First-principles data

compound; system; functional; remark; ⁶⁷Zn quadrupole coupling C_Q (eQV_zz/h) [MHz]
reduced-density amorphous InGaZnO4 (ρ = 5.24 g cm⁻³); "Zn atom (bonded to 4 O; 3.32 Å from the defect) at an O vacancy (charge +2; the missing O was bonded to 1 Ga and 2 Zn; nearest metals Zn at 2.1 Å, Zn at 3.1 Å, Zn at 3.3 Å, Zn at 3.4 Å and In at 3.4 Å)"; HSE06 on r2SCAN geometries; "such values missed their lab check; a learned potential made the glass; includes a lasting rearrangement of the glass; the sign means little, as η is near 1"; -23.2